Computed values

Crystal  Method  Remark  Result
amorphous 50.4Al2O3·49.6SiO2  r2SCAN with HSE06's shift  a learned potential made the glass  calculated optical band gap E_g from the Tauc plot 5.97 eV; n(633 nm) 1.606
a-P10Te10Se80  r2SCAN+rVV10  a learned potential made the glass  density 4.283 g cm⁻³; modulus of elasticity 14.0 GPa; average CN 2.14; bond length averaged over all bonds 2.385 Å; formation energy per atom 0.0723 eV atom⁻¹
amorphous 64.5TiO2·29Bi2O3·6.5GeO2  r2SCAN+rVV10  a learned potential made the glass  density 6.525 g cm⁻³; modulus of elasticity 77.7 GPa; ⟨CN_cation⟩ 5.53; bond length averaged over all bonds 2.105 Å; formation energy per atom -2.43 eV atom⁻¹
amorphous Sb5Se95  r2SCAN  a learned potential made the glass  ε_s 9.17